Calculated properties

CaFeCoAs2 (100) (I-4m2), film 3.9 angstroms in thickness
functional: DFT (PBE)
remark: doubtful
mean nearest-neighbor separation: 2.405 Å
distance between the top and bottom atomic planes of the slab: 3.128 Å
smallest interatomic separation: 2.293 Å